CGe14Sn (P3m1), neutral carbon self-interstitial, cell size N_atoms = 48 by HSE06 => D(E) averaged from about 0.4 eV below to about 0.4 eV above EF 0.050 states/eV per atom